First-principles data

crystal, symmetry, method, refractive index at long wavelengths, electronic permittivity, refractive index at 589 nm, birefringence at long wavelengths, birefringence at 589 nm, Abbe number
Fe3(BO3)2, Pnnm, r2SCAN+U shifted to the HSE06 gap, 1.85, 3.42, 1.88, 0.030, 0.030, 39